First-principles data

AK13 run on YAlWO6 (space group No. 149) finished: electron band mass = 1.62 m₀
r²SCAN run on Cs2LiAlCl6 (space group No. 164) finished: electron band mass = 0.59 m₀
LDA run on InAl3SbAs3 (space group No. 6) finished: electron band mass = 0.07 m₀
PBEsol run on CaHg3F8 (space group No. 221) finished: electron band mass = 0.38 m₀
GLLB-SC run on ZnGePSb (space group No. 9) finished: electron band mass = 0.05 m₀
r²SCAN run on Sc2PbSnO6 (space group No. 148) finished: electron band mass = 0.90 m₀
r²SCAN run on KTlPbI4 (space group No. 8) finished: electron band mass = 0.43 m₀
rVV10 run on C5As4 (space group No. 161) finished: electron band mass = 1.08 m₀